| crystal | space group | system | method | remark | result |
|---|---|---|---|---|---|
| methylated amorphous SiO2 (a model of SiOCH), with 2.8 Si-CH3 and 1.4 OH per nm² | - | reaction OH* + imidazole → N2C3H3* + H2O, 1.45 nm² cell, gas at 10 Pa | transition-state theory on optB88-vdW//r2SCAN+rVV10 | r2SCAN+rVV10 missed its lab check on sticking probabilities; one patch of a glass that a learned potential made; the slab may have a lower form | log10 of the net turnover frequency in s⁻¹ at 150 °C, neglecting competing reactions -15.4; log10 of the net turnover frequency in s⁻¹ at 250 °C, neglecting competing reactions -12.2; log10 of the net turnover frequency in s⁻¹ at 350 °C, neglecting competing reactions -10.3; log10 of the net turnover frequency in s⁻¹ at 450 °C, neglecting competing reactions -8.9 |
| W atom dissolved interstitially in amorphous W₃₆Si₁₄N₅₀ | - | inserted into the largest voids, then relaxed, average over sites | r2SCAN | not checked against measurements; a learned potential made the glass; the glass settled further at some sites | formation energy with μ_W = E(bulk W) 0.37 eV |
| BH(a) → B(a) + H(a) on the Ir(211) surface predosed with fluorine to a coverage of 14.6 atoms/nm² | - | in-plane cell area 1.09 nm² | optB88-vdW//rev-vdW-DF2 | not checked against measurements; the layer rearranges into a higher form than its reference, and a lower one may exist; an adsorbed state may be short-lived; the layer has a lower arrangement that the search missed; the products may have a lower form, or attract | ΔEr (each adsorbed species calculated separately) 1.15 eV |
| bixbyite indium(III) oxide | Ia3̄ | Fe_In defect, charge 0, spin 5/2, on the In site with 6 O at a mean 2.19 Å, about C2 symmetry, nucleus: In with 6 O at 2.12 to 2.24 Å, 3.35 Å from the atom with the most spin, mean of 2 alike | PBEsol on HSE06 geometries | the sign means little, as η is near 1 | ¹¹⁵In nuclear quadrupole coupling constant -100 MHz |
| ZnS (zinc sulphide) | F4̄3m | 1/6[112̄](111) slip, slip between the narrowly spaced planes (glide set), 10×10²⁰ conduction electrons per cubic centimetre | PBEsol on r2SCAN geometries | not checked against measurements | unstable stacking-fault energy, relaxed only along the normal 792 mJ/m²; generalized stacking fault energy (GSFE) at the end of the slip path, relaxed only normal to the fault plane 21.4 mJ/m² |
| Cu(111) (clean surface) | - | reaction Ru(EtCp)2 → C14H17Ru* + H* (by C-H scission; Ru(EtCp)2 = bis(ethylcyclopentadienyl)ruthenium) at a full inhibitor layer of acetylacetone (enol) (bound by Hacac → C5H7O2* + ½ H2; 2.7 per nm²), A = 1.48 nm² per cell | rev-vdW-DF2//r2SCAN+rVV10 | not checked against measurements; the inhibitors move aside, over an unknown barrier | reaction energy before product desorption, relative to the separated reactants 0.85 eV |
| an O vacancy near the interface of orthorhombic Hf0.5Zr0.5O2(100) on amorphous SiO2 | - | 1.8 Å into the orthorhombic Hf0.5Zr0.5O2 from interface 2, at a site bonded to 1 Hf + 2 Zr | TASK | one site in one model; shallow levels aren't counted | stable charge state (EF at VBM of orthorhombic Hf₀.₅Zr₀.₅O₂) 2 e; stable charge q for EF at the CBM of orthorhombic Hf₀.₅Zr₀.₅O₂ -2 e |
| HfO₂ in the orthorhombic Pbcn structure with 6.25% Si substitution on the cation sublattice | - | εxx = εyy = +3% referred to the polar phase's (001) plane, this phase's own lowest-energy orientation, one SQS realization, Hf₃₀Si₂O₆₄ | HSE06 on r2SCAN+rVV10 geometries | not checked against measurements | calculated band-gap energy (counting any defect levels) 6.38 eV |
| initially bare Si0.5Ge0.5(100), with buckled dimers (p(2×2)), after adsorbing 4.9 Br per nm² | - | surface area of 1.23 nm² per cell | RPBE//r2SCAN+rVV10 | one random arrangement of the alloy; r2SCAN+rVV10 missed its lab check on level shifts | change in vacuum level on surface modification, aligned to the potential in the slab interior 0.69 eV |
| amorphous Rh35Si65 | - | melt-quenched | PBEsol | a learned potential made the glass | Rh-to-closest-Rh separation (typ.) 2.82 angstrom; typical distance from Rh to its nearest Si neighbor 2.36 angstrom; Si-to-closest-Si separation (typ.) 2.44 angstrom |
| oxygen vacancy near the a-Al₂O₃/a-InGa₃Zn₂O₈ interface | - | 5.1 Å into the amorphous Al2O3 from interface 2, total charge 0, reaction: the O vacancy + H2 → 2 H on its cations | HISS | one path at one site in one model; not checked against measurements | reverse reaction barrier 2.07 eV |
| c-silicon | - | W_Si defect, S = 1 center with charge 0, pseudo-Td symmetry | PBEsol on HSE06 geometries | - | combined contribution of all silicon atoms to the net spin magnetisation 0.65 electrons; combined contribution of all tungsten atoms to the net spin magnetisation 1.35 electrons |
| amorphous oxide with a metal composition of In:Ga:Zn = 1:1:2 | - | H that isn't a hydroxyl's at an O vacancy holding one H (charge 0; with one electron trapped on metals) | r2SCAN | not checked against measurements; a learned potential made the glass; such forms are almost never the stable ones; most sites may ionize in a larger cell | average isotropic ¹H hyperfine coupling constant over 12 sites 29 MHz; minimum isotropic ¹H hyperfine coupling constant over 12 sites 4 MHz; maximum isotropic ¹H hyperfine coupling constant over 12 sites 114 MHz; standard deviation (1σ) of the ¹H isotropic hyperfine coupling constant over 12 sites 32 MHz |
| ZB indium phosphide | - | Alᵢ defect, charge state +3 | r2SCAN | - | Al–P interatomic distance (4 closest P neighbours) 2.43 angstrom; force constant k of the Al–P stretch (4 nearest P atoms) 3.5 eV/Å²; Al–In interatomic distance (6 closest In neighbours) 3.18 angstrom; force constant k of the Al–In stretch (6 nearest In atoms) 1.9 eV/Å² |
| amorphous Al2O3 with 7.2 OH per nm² | - | reaction OH* + phenol → OPh* + H2O, 1.11 nm² cell | r2SCAN+rVV10 | one patch of a glass that a learned potential made; other bonds change too; the slab has a lower form | length of the Al-O bond created by the reaction, measured in the product 1.75 angstrom |
| unsupported (110) nanosheet comprising 6 cationic layers of t-HfO₂ (P42/nmc) | - | indices referred to a 3.6 × 3.6 × 5.2 Å cell, 1 × (2 N substituting for 3 O) per 26 Å² surface cell on each side | r2SCAN+rVV10 | not checked against measurements; it may have no barrier to the lower form; only metastable | in-plane polar displacement of cations relative to anions at the film centre (magnitude) 0.133 angstrom; unsigned cation–anion polar displacement along the film normal at mid-thickness 0.000 angstrom |